* In3C [Pmma]: DFT (r2SCAN) formation energy 0.0 eV/atom